## Li3CuGa4Si8O24 [C2]
HSE06 results
E<sub>form</sub>: -2.5 eV/atom

## monoclinic S<sub>24</sub>Sc<sub>4</sub>Zr<sub>9</sub> [C2/m, monoclinic]
r2SCAN+rVV10 results
E<sub>form</sub>: -1.9 eV/atom

## Sr3YAlNb4SiO14 [P21]
SCAN results
E<sub>form</sub>: -3.1 eV/atom

## t-lanthanum orthoniobate
HSE06 results
E<sub>form</sub>: -3.3 eV/atom

## tetragonal AlCr<sub>11</sub>Fe<sub>2</sub> [P4/mmm, tetragonal]
r2SCAN results
E<sub>form</sub>: 0.0 eV/atom

## tetragonal Ir<sub>2</sub>LaSi<sub>2</sub> [P4/nmm, tetragonal]
r2SCAN results
E<sub>form</sub>: -1.1 eV/atom

## orthorhombic AgBrCsRbTe [Cmc2<sub>1</sub>, orthorhombic]
r2SCAN+rVV10 results
E<sub>form</sub>: -1.2 eV/atom

## hexagonal O<sub>9</sub>Rb<sub>2</sub>Si<sub>4</sub> [P6<sub>3</sub>/m, hexagonal]
r2SCAN results
E<sub>form</sub>: -2.8 eV/atom
lab value: O9Rb2Si4 (phase not stated): formation enthalpy = -1030 kcal/mol (298 K)

## monoclinic Ga<sub>2</sub>In<sub>4</sub>O<sub>9</sub> [C2/c, monoclinic]
HSE06 results
E<sub>form</sub>: -1.7 eV/atom

## rhombohedral MnSnTe<sub>2</sub> [R-3m, rhombohedral]
r2SCAN+rVV10 results
E<sub>form</sub>: -0.4 eV/atom

## orthorhombic LiNdO<sub>6</sub>Ti<sub>2</sub> [Pmc2<sub>1</sub>, orthorhombic]
r2SCAN results
E<sub>form</sub>: -3.3 eV/atom

## hexagonal AlN<sub>2</sub>Ta [P6<sub>3</sub>mc, hexagonal]
r2SCAN results
E<sub>form</sub>: -1.2 eV/atom

## BaMgSiO4 [P213]
r2SCAN results
E<sub>form</sub>: -3.1 eV/atom

## rhombohedral Pr<sub>3</sub>RhTe<sub>4</sub> [R3m, rhombohedral]
r2SCAN+rVV10 results
E<sub>form</sub>: -1.4 eV/atom

## NaWO3 [Cmcm]
r2SCAN results
E<sub>form</sub>: -2.3 eV/atom

## Cs7CuPt4Br8Cl16 [Cmm2]
HSEsol results
E<sub>form</sub>: -1.2 eV/atom

## rhombohedral Al<sub>5</sub>Co<sub>2</sub>Fe<sub>2</sub>Ni [R3m, rhombohedral]
r2SCAN results
E<sub>form</sub>: -0.4 eV/atom

## monoclinic GdNbSc<sub>22</sub>Se<sub>24</sub>Te<sub>12</sub> [Pm, monoclinic]
r2SCAN+rVV10 results
E<sub>form</sub>: -1.7 eV/atom

## trigonal K<sub>2</sub>Na<sub>4</sub>O<sub>15</sub>Sr<sub>12</sub> [P-3m1, trigonal]
r2SCAN+rVV10 results
E<sub>form</sub>: -2.5 eV/atom

## orthorhombic Al<sub>2</sub>Au<sub>3</sub>Cu [Pmn2<sub>1</sub>, orthorhombic]
LDA results
E<sub>form</sub>: -0.4 eV/atom

## trigonal PtS<sub>4</sub>Ti [P3m1, trigonal]
r2SCAN+rVV10 results
E<sub>form</sub>: -1.0 eV/atom

## monoclinic AgPtRbS<sub>3</sub> [P2<sub>1</sub>/m, monoclinic]
r2SCAN results
E<sub>form</sub>: -0.6 eV/atom

## hexagonal Be<sub>3</sub>HgTe<sub>4</sub> [P6<sub>3</sub>mc, hexagonal]
r2SCAN+rVV10 results
E<sub>form</sub>: -0.3 eV/atom

## cubic Cs<sub>2</sub>LiO<sub>4</sub>P [F-43m, cubic]
r2SCAN results
E<sub>form</sub>: -2.4 eV/atom

## orthorhombic Ag<sub>2</sub>BaHfS<sub>4</sub> [I222, orthorhombic]
r2SCAN results
E<sub>form</sub>: -1.3 eV/atom

## orthorhombic BiNaO<sub>4</sub>Ti [Pbcm, orthorhombic]
r2SCAN+rVV10 results
E<sub>form</sub>: -2.3 eV/atom

## BaV(PO4)2 [C2/m]
r2SCAN+U results
E<sub>form</sub>: -2.8 eV/atom

## trigonal Be<sub>2</sub>CaMg<sub>2</sub>Mo<sub>2</sub>N<sub>6</sub> [P-3m1, trigonal]
r2SCAN results
E<sub>form</sub>: -1.1 eV/atom

## dimorphite (tetraarsenic trisulfide)
r2SCAN results
E<sub>form</sub>: -0.1 eV/atom

## trigonal CaTe<sub>2</sub>Tl<sub>2</sub> [P-3m1, trigonal]
r2SCAN+rVV10 results
E<sub>form</sub>: -0.9 eV/atom

## tetragonal BaLi<sub>2</sub>SnTe<sub>4</sub> [I-42m, tetragonal]
r2SCAN+rVV10 results
E<sub>form</sub>: -1.1 eV/atom

## tetragonal Cu<sub>2</sub>Ga<sub>6</sub>Ti<sub>3</sub>Zn [P4/mmm, tetragonal]
r2SCAN+rVV10 results
E<sub>form</sub>: -0.4 eV/atom